polar orthorhombic (Pca21) ZrO2 with Gd on 12.5% of the cation sites, Ti on 6.25% of the cation sites and compensating vacancies on 3.12% of the O sites, stress-free, one quasi-random Zr26Gd4Ti2O62 cell, single domain, axis 1 the long one and 3 along the polarization as counted from fluorite by r²SCAN (remark: not checked against measurements; the polar phase is strongly distorted) => elastic modulus C11 330 GPa, elastic modulus C22 372 GPa, elastic modulus C33 370 GPa, elastic modulus C23 124 GPa, elastic modulus C13 103 GPa, elastic modulus C12 132 GPa
W–W pair (neutral atoms, isolated), lowest electronic state found, the interaction energy over the bare nuclei's repulsion by scalar-relativistic r2SCAN (remark: not checked against measurements) => screening function at an interatomic distance of 0.45 Å 0.0413, screening function at an interatomic distance of 0.5 Å 0.0322, screening function at an interatomic distance of 0.6 Å 0.0196, screening function at an interatomic distance of 0.7 Å 0.0123, screening function at an interatomic distance of 0.8 Å 0.00789, screening function at an interatomic distance of 0.9 Å 0.00512
an isolated pair of neutral B and Ir atoms, lowest electronic state found, classical scattering by the repulsive part of the potential, by centre-of-mass energy by scalar-relativistic r2SCAN (remark: not checked against measurements) => momentum-transfer cross section at 100 eV 2.49 Å², momentum-transfer cross section at 300 eV 1.50 Å², momentum-transfer cross section at 1000 eV 0.729 Å², momentum-transfer cross section at 3000 eV 0.334 Å²
adsorbed Si$_2$H$_6$ on Cu(111) by r2SCAN+rVV10//rev-vdW-DF2 (remark: the same calculation in rev-vdW-DF2 missed its lab check; an adsorbate has partly split) => E$_{ad}$ (negative = bound) -1.53 eV, formation energy w.r.t. SiH$_4$(g) + H$_2$(g) -1.40 eV
the gas-phase reaction WO2Cl → WO2 + Cl by optB88-vdW//PBE0-D3(BJ) => molar enthalpy of reaction at 298 K 454.1 kJ mol⁻¹
hydroxylated α-Al2O3(0001), with 15.3 bridging OH per nm², reaction O-H* + Hf(NEt2)4 → O-Hf(NEt2)3* + HNEt2 (first ligand exchange), 1.37 nm² cell by HSE06-D3(BJ)//r2SCAN+rVV10 (remark: not checked against measurements) => adsorption energy before reaction, E(adsorbed) − E(separated) -1.36 eV, reaction energy ΔE, separated reactants → separated products, at the most favorable site found -2.23 eV, energy change from separated reactants to products still adsorbed on the surface -0.63 eV
rock-salt magnesium oxide, P$_\text{O}$, net spin 0 μB at charge +3 and 1 μB at charge +2 by r²SCAN (remark: it has rearranged away from the named sites; a lower electronic state was found; one charge is never the lowest (negative U); the carrier changes its orbital on the way; one vibration describes it poorly; such barriers missed their lab check, and real ones can be far lower) => non-radiative electron-capture barrier by Marcus theory, starting from charge state +3 0.21 eV, height of the crossing point above the initial-state minimum in the configuration coordinate diagram, hole capture at q = +2 0.45 eV, Marcus hole-capture barrier, q = +2 0.15 eV
Y_Hf–V_O complex at the head-to-tail 90° (011) domain wall in orthorhombic Pca21 HfO$_2$, a twin that exchanges b and c, by the operation (a,c,b), charge +1, defect at (0, 0, 0) and (0.25, -0.25, -0.25) of the non-polar parent's cell, 3-fold O site, one defect per 74 Å² of wall by r2SCAN+rVV10 (remark: not checked against measurements; the periodic cell distorts the wall's potential step; uncorrected for its images' field, which can attract the wall) => absolute value of the defect energy difference between the two domains 0.000 eV
amorphous In-Ga-Zn-O (In:Ga:Zn = 4:2:3), O atom (bonded to 2 In, 1 Ga and 1 Zn; to 2 In and 1 Ga without the defect; 3.83 Å from the defect) at interstitial H (charge +1; as a hydroxyl; nearest metals Zn at 2.3 Å, In at 2.4 Å, Ga at 2.5 Å, Zn at 2.7 Å and In at 3.0 Å) by LAK on r2SCAN geometries (remark: such values missed their lab check; a learned potential made the glass; includes a lasting rearrangement of the glass) => C_Q(¹⁷O) -3.21 MHz
monoclinic gallium oxide, C$_\text{O}$-H$_\text{i}$ complex, charge 0, spin 1/2, on the O site with 3 Ga at a mean 1.91 Å, about Cs symmetry, nucleus: O with 3 Ga at 1.83 to 1.97 Å, 3.03 Å from the atom with the most spin, mean of 2 alike by HSE (remark: this charge is never the stable one) => isotropic hyperfine parameter a for ¹⁷O -20.0 MHz, axial component of the ¹⁷O hyperfine tensor, (A∥ − A$_{iso}$)/2 -7.30 MHz, eQV_zz/h at the ¹⁷O nucleus 5.52 MHz, nuclear quadrupole coupling asymmetry η 0.34, spin density integrated over the atom's Voronoi cell 0.044 electrons, integrated s spin density inside the atomic PAW sphere 0.003 electrons
CuAu-I ordered InGaAs2 [P-4m2], Zn on Ga's site, In and Ga in alternate (001) planes (the real alloy is mostly random), charge -1, atom: As with 1 Ga at 2.44 Å, 1 Zn at 2.47 Å and 2 In at 2.60 Å, 2.5 Å from the defect by PBEsol ΔSCF on r2SCAN geometries (remark: such values missed their lab check; one k-point can split like atoms by about 0.3 eV) => E$_B$(As 3d) − E$_B$(As 3d, perfect crystal) -0.42 eV
organosilicate glass (SiCOH) with two methyl groups to three Si (modelled as Si27C18O45H54), reaction Si-O + HBr → Si-Br + H-O of one molecule with one Si-O bond, mean over 3 typical bonds by r2SCAN on r2SCAN+rVV10 geometries (remark: barely checked against measurements; the glass is a bond-switching model; probably about 0.2 eV too low, to judge by coupled cluster on molecules) => ΔE‡ (relative to the separated gas molecule and glass) 1.56 eV, reaction barrier measured from the molecule's most stable state beside the bond 1.66 eV
oxygen vacancy with incorporated sulfur near the interface between amorphous HfO$_2$ and the amorphous InGa$_3$Zn$_2$O$_8$ beneath it, 0.7 Å into the amorphous InGa3Zn2O8 from interface 1 by HSE (remark: one site in one model; includes a wider rearrangement of the stack; not checked against measurements) => binding energy with respect to atomic S (positive = exothermic binding), q = +1 → +1 3.36 eV, binding energy with respect to atomic S (positive = exothermic binding), q = 0 → 0 4.17 eV
Ir [Fm-3m], free-standing 3.11 nm thick (111) film, 14 atomic layers, 300 K, current along [10-1] by r²SCAN (remark: not checked against measurements) => G$_{ball}$/W 70.6 G₀/nm, Sharvin conductance per unit area 1.76 ×10¹⁵ S/m², conductance per unit cross section relative to bulk in the ballistic limit 0.875, bulk-normalized conductivity (CRTA, same τ as bulk) 0.743
β-silicon nitride [P6$_3$/m, No. 176], P$_\text{Si}$-Va$_\text{N}$ complex, charge 0, on the N site with 3 Si at 1.73 to 1.74 Å by r²SCAN (remark: the vacancy's electrons may be shared out unevenly) => Bader charge on a single Si atom at 4.4 Å from the defect centre 3.09 e, Bader charge on a single Si atom at 5.2 Å from the defect centre 3.09 e
SiO adsorbed on Si-terminated NbSi2(10-12) by RPBE//rev-vdW-DF2 (remark: the same calculation in rev-vdW-DF2 missed its lab check) => E$_{ad}$ (negative = bound) -2.11 eV, E$_{form}$ (ref. H$_2$O(g), SiH$_4$(g), H$_2$(g)) -0.76 eV
monoclinic zirconia [P2$_1$/c, No. 14], N$_\text{i}$, charge +2, spin 1/2, about C1 symmetry, nucleus: O with 3 Zr at 2.04 to 2.15 Å, 2.56 Å from the atom with the most spin by r2SCAN on HSE06 geometries (remark: in a test radical the isotropic part was over 25% off the all-electron value) => isotropic hyperfine parameter a for ¹⁷O -4.16 MHz, axial component of the ¹⁷O hyperfine tensor, (A∥ − A$_{iso}$)/2 -1.94 MHz
LaRuSi3 [I4mm], r2SCAN structure by PBEsol + Boltzmann transport with a constant mean free path (remark: not checked against measurements) => three-axis average of the transverse orbital MR at a field-mean free path product of 100 T nm 0.55 %, three-axis average of the transverse orbital MR at a field-mean free path product of 1000 T nm 23 %, longitudinal orbital magnetoresistance Δρ/ρ at Bℓ = 100 T nm, averaged over three axes 0.15 %, longitudinal orbital magnetoresistance Δρ/ρ at Bℓ = 1000 T nm, averaged over three axes 5.6 %
gaseous RuCp(CO)2⁻, singlet, anion of: dicarbonyl(cyclopentadienyl)ruthenium by ωB97X-D3(BJ) => shortest Ru–C bond length (central atom to ligand) 1.827 Å, longest centre–ligand distance r$_{max}$(Ru–C) 2.303 Å, carbon–ruthenium–carbon angle 87 degrees, ∠C–Ru–Cp 136 degrees
surface reaction W(CO)$_6$_ads → W(CO)$_5$_ads + CO_ads over W(110) by harmonic transition-state theory on rev-vdW-DF2 (remark: this method missed its lab check on barriers; the path may rise further; only an estimate, as no saddle converged) => log10(k$_f$/s⁻¹) at 200 °C 7.8, log10(k$_f$/s⁻¹) at 300 °C 8.4, log10(k$_f$/s⁻¹) at 400 °C 8.9, log10(k$_{rev}$/s⁻¹) at 300 °C, per site at unit coverages -40.9, common logarithm of the reaction probability per molecule striking the surface from the gas at 300 °C -5.6
Si0.5Ge0.5(100)-(2×1), with one H on each dimer atom, C atom (in C12H15Ru; bonded to H, 2 C and Ru; one of 7 alike) of reacted (benzene)(1,3-cyclohexadiene)ruthenium (turned into C12H15Ru (with H from the slab, on Si)), coverage 0.82 per nm² by PBEsol ΔSCF on r2SCAN+rVV10 geometries (remark: not checked against measurements; one random arrangement of the alloy; other products may be lower) => core-level C 1s binding-energy shift (relative to C bonded to H, 2 C and Ru in gaseous Ru(C6H6)(chd), 1.42, 1.43 and 2.13 Å from its heavy neighbours) -0.47 eV
gas-phase dissociative electron attachment e⁻ + Pd(allyl)(OH) → Pd(OH)⁻ + allyl by ωB97M-V//ωB97X-D3(BJ) (remark: not checked against measurements) => thermochemical threshold at 0 K 1.32 eV
isolated slab with 3 metal-atom layers built from bulk P42/nmc Hf$_{0.5}$Zr$_{0.5}$O$_2$ in the (112) orientation, indexed on a 3.6 × 3.6 × 5.2 Å cell, Hf and Zr in alternate planes, bare, held to its symmetry by one-shot HSE06 on r2SCAN+rVV10 orbitals and geometries (remark: not checked against measurements; keeps its phase only while its symmetry is held; the k-mesh can miss a band edge) => E$_{vac}$ − E$_{CBM}$(bulk) averaged over both faces 1.23 eV
Si vacancy near the interface of SiO2 on Si(001) under 1.5% biaxial tension, 2.1 Å into the Si from interface 1, at a site bonded to 4 Si, Fermi level at the VBM of Si, against Si by HSE (remark: one site in one model; a lower state of another sort isn't counted; not checked against measurements) => E$_{form}$(q = -1) 3.17 eV
the gas-phase reaction MnCp(CO)2(NCMe) → MnCp(CO)(NCMe) + CO, NCMe: acetonitrile by PBE0-D3(BJ) (remark: this method missed its lab check) => BDE_298 158.9 kJ mol⁻¹, ΔS(298 K, 1 bar) for the reaction 186 J/(mol K)
Mo(CH$_2$CHCH$_2$)$_4$/O$_2$ process for Mo, Mo(CH$_2$CHCH$_2$)$_4$(g) + 12 O$_2$(g) → Mo(s) + 12 CO$_2$(g) + 10 H$_2$(g) by ωB97M-V with measured sublimation enthalpies (remark: this method missed its lab check) => enthalpy change of the reaction at 298 K -51.31 eV
the transition state of the gas-phase ligand exchange HfI4 + Al(CH3)3 → Hf(CH3)I3 + Al(CH3)2I, singlet path, step 2 of 2 by ωB97X-D3(BJ) => imaginary frequency magnitude 56 cm^-1, sum of Hirshfeld charges on the atoms of the first reactant -0.05 e
bare Co(0001), tetrakis(dimethylamido)hafnium adsorbed on a full inhibitor layer of ethanol (bound by EtOH → C2H5O* + ½ H2; 5.4 per nm²), less one molecule per cell,, 1.47 nm² cell by transition-state theory on optB88-vdW//r2SCAN+rVV10 (remark: not checked against measurements; the reference layer relaxed to a lower form; with estimated vibrations) => log10 of the rate coefficient for molecular desorption in s⁻¹ at 150 °C 10.5, log10 of the rate coefficient for molecular desorption in s⁻¹ at 250 °C 12.2
aqueous-phase HF$_2$⁻ attack cleaving the Ta–N linkage of the TaO(OH)$_2$-NHTaO(OH)$_2$ cluster representing an oxidized tantalum nitride surface, 3 further explicit waters, etchant at 1 mol/L, a path on which the metal first binds the new group by ωB97M-V/C-PCM//B3LYP-D4 (remark: this method missed its lab check; the change with temperature is unreliable; the metal has fewer neighbors than in many solids, so may react far more easily than its film; the metal may hold too few waters; ωB97M-V's barriers on metals are below measured ones; forms with a further bridge, which can be much lower, were left out) => base-10 logarithm of the per-bond Eyring rate in s⁻¹ at 80 °C and an etchant concentration of 1 mol L⁻¹ 4.4
gas-phase dissociative ionization e⁻ + ZrCl(OMe)2 → ZrCl(OMe)⁺ + OCH3 + 2 e⁻ by CCSD(T)//ωB97X-D3(BJ) (remark: not checked against measurements) => thermochemical threshold at 0 K 11.82 eV
gaseous C16H48O2Si8 (SMILES C[Si](C)(C)O[Si]1(C)[Si](C)(C)[Si](C)(C)[Si](C)(O[Si](C)(C)C)[Si](C)(C)[Si]1(C)C), from the crystal with space group P21/c, 2 formula units per primitive cell by rev-vdW-DF2 => net dipole moment 0.20 D, d$_{avg}$(Si–O) 1.665 Å, d$_{avg}$(Si–C) 1.891 Å, mean Si-Si bond length 2.357 Å
gas-phase dissociative ionization e⁻ + InCl2(NEt2) → InCl2 + NEt2⁺ (rearranged) + 2 e⁻ by r2SCAN-D4//ωB97X-D3(BJ) (remark: not checked against measurements) => thermochemical threshold at 0 K 7.35 eV